First-principles data

crystal & symmetry & method & formation enthalpy [eV atom⁻¹] \\
\hline
Cs$_2$Ag$_2$MnCl$_6$ & C2/m & r²SCAN+U+rVV10 & -1.49 \\